Ti2Bi5Se12 [C2/m] by rVV10 => density of states within about 0.4 eV of the Fermi level 0.392 states/eV per atom
Rb2Pt [Fm-3m] by DFT-r2SCAN => lowest optical phonon at the zone centre (negative if imaginary) 68.92 cm⁻¹, mean lattice thermal conductivity at 300 K 1.467 W/(m K), mean lattice thermal conductivity at 300 K with a single isotope of each element 1.471 W/(m K)
cristobalite-like GeSe2 [I-42d] by DFT-PBEsol => hole mass (harmonic mean over directions) 0.387 m_e
YGe3 [Cmcm], +2% uniaxial strain along [010] by DFT-r2SCAN => longest distance from Y to its first shell of neighbours 3.303 Å, mean transverse strain -0.429 %
CrMn2Ru [Fm-3m] by MACE-MPA-0 (machine-learned potential) => bulk modulus 156 GPa
Ga3PSb2 [I-4m2], at 1 GPa by DFT-r2SCAN => lattice constant a 4.157 Å, lattice constant c 17.61 Å, density 5.276 g/cm³, mean distance to the nearest neighbour 2.518 Å, shortest distance from P to its first shell of neighbours 2.435 Å, longest distance from P to its first shell of neighbours 2.435 Å
SrZn3Ga [I4mm] by MACE-MPA-0 (machine-learned potential) => shear modulus (Hill average) 22.56 GPa, Young's modulus (Hill average) 58.34 GPa, elastic constant C11 82.45 GPa, elastic constant C12 18.32 GPa, elastic constant C13 39.48 GPa, elastic constant C33 62.97 GPa
CsRb3H4Se4 [P1], -1% uniaxial strain along [100] by PET-OMat-S (machine-learned potential) => volume 31.9 Å³/atom
CaY2InS [P4/mmm] by DFT-PBEsol => lowest optical phonon at the zone centre (negative if imaginary) 49.60 cm⁻¹
TaIrNi [P6_3/mmc] by SCAN+rVV10 => density of states within about 0.2 eV of the Fermi level 0.222 states/eV per atom
BaMg2As2O8 [R-3], at 3 GPa by DFT-r2SCAN => lowest optical phonon at the zone centre (negative if imaginary) 96.68 cm⁻¹, mean electronic relative permittivity 3.062, long-wavelength refractive index (mean over directions) 1.750, birefringence (extraordinary less ordinary index) -0.019
AlInTe2 [I222] by DFT-HSE06 (remark: doubtful: the cell and its end members may not have kept one structure) => energy of mixing from InTe and AlTe in the I4/mcm structure 11.82 meV/atom
cubic perovskite BaMoO3 [Pm-3m], -3% uniaxial strain along [111] by SG4 => density of states within about 0.2 eV of the Fermi level 0.360 states/eV per atom, energy relative to the unstrained cell 8.746 meV/atom, uniaxial stress, positive in tension -7.157 GPa
Cu2Co2PtMn [P4/mmm] by DFT-PBEsol => net magnetic moment 1.15 μB/atom
Ca2NiN2 [C2/m] by DFT-r2SCAN => lowest optical phonon at the zone centre (negative if imaginary) 137.2 cm⁻¹
La3As2Se [C2/m] by DFT-HSE06 => density of states within about 0.4 eV of the Fermi level 0.279 states/eV per atom
Ti3Mo3PdAl [R3] by DFT-r2SCAN => density 7.522 g/cm³, mean distance to the nearest neighbour 2.559 Å, lattice constant a 7.056 Å, lattice constant c 8.676 Å, mean distance from the Pd site to its 12 nearest neighbours 2.794 Å
TlInSeBr6 [I-4] by DFT (LDA) => mean electron effective mass 0.48 m_e
Mg2CdZnS4 [P-42m] by DFT-PBEsol => volume 22.2 Å³/atom
CoRh3Fe2Ga2 [Fmmm] by DFT-PBEsol => net magnetic moment 1.06 μB/atom
RhCu2Al [F-43m] by DFT-HSE06 (remark: without LO-TO splitting) => highest zone-center phonon frequency 293 cm-1
NaLiCuPS4 [I-4], +1.6% biaxial strain in the (001) plane, other dimensions held by DFT-r2SCAN => lowest optical phonon at the zone centre (negative if imaginary) 75.61 cm⁻¹, mean electronic relative permittivity 4.998, long-wavelength refractive index (mean over directions) 2.236, birefringence (extraordinary less ordinary index) 0.004
Ca4Pd4ZnHg [C2/m] by optB86b-vdW => density of states within about 0.2 eV of the Fermi level 0.425 states/eV per atom
ScC2 [P6/mmm] by PET-OMAD-S (machine-learned potential) (remark: doubtful: it relaxed to a cell whose proportions differ from the given one's by over 8%) => lowest optical phonon at the zone centre (negative if imaginary) 303.8 cm⁻¹
Ta2Ni3Ir [R-3m] by DFT-HSE06 => lowest optical phonon at the zone centre (negative if imaginary) 18.07 cm⁻¹
Ba2GaSbO6 [Fm-3m] by DFT-PBEsol => lowest optical phonon at the zone centre (negative if imaginary) 115.7 cm⁻¹, mean lattice thermal conductivity at 300 K 5.968 W/(m K), mean lattice thermal conductivity at 300 K with a single isotope of each element 5.995 W/(m K)
FrYTe2 [P6_3/mmc] by PET-MAD-S 1.6 (machine-learned potential) => elastic constant C44 14.15 GPa, Poisson's ratio (Hill average) 0.262, longitudinal speed of sound in a polycrystal 2.847 km/s, transverse speed of sound in a polycrystal 1.618 km/s, elastic Debye temperature 155.9 K
RbTaSI4 [C2], on the lattice of RbTaSBr4 by r²SCAN+D3(BJ) => mean distance to the nearest neighbour 2.675 Å, mean distance from the I site to its first shell of neighbours 2.695 Å
Zr3IrGa5 [P-62m] by PET-OMat-S (machine-learned potential) => lowest optical phonon at the zone centre (negative if imaginary) 103.9 cm⁻¹
KLaS2 [R-3m] by DD-RSH-CAM+SOC => calculated smallest direct gap 4.500 eV
HfNi6Al [P4/mmm] by DFT-PBEsol => phonon-limited resistivity at 300 K 18.7 μΩ cm
Sr4PtPd [C2/m] by optB88-vdW => lowest optical phonon at the zone centre (negative if imaginary) 35.25 cm⁻¹